DFT results

[SevenNet-l3i5 (machine-learned potential)] Pd2CuIn4 in R-3m: second-order elastic constant C44 = 13.35 GPa, Poisson's ratio νH in the Hill approximation = 0.433
[PET-OMat-S (machine-learned potential)] TiWCr2N2 in P4mm: second-order elastic constant C44 = 119.5 GPa, Poisson's ratio νH in the Hill approximation = 0.279, longitudinal wave speed cL in a polycrystal = 7.181 km s⁻¹, polycrystalline transverse sound velocity = 3.976 km s⁻¹, elastic Debye temperature θD = 600.8 K
[r²SCAN+D3(BJ)] gallium telluride in R-3m: second-order elastic constant C44 = 9.59 GPa, Poisson's ratio νH in the Hill approximation = 0.227
[PET-OMAD-S (machine-learned potential)] CuHg2BS4 in I-4: second-order elastic constant C44 = 36.33 GPa, Poisson's ratio νH in the Hill approximation = 0.354, longitudinal wave speed cL in a polycrystal = 4.148 km s⁻¹, polycrystalline transverse sound velocity = 1.970 km s⁻¹, elastic Debye temperature θD = 248.6 K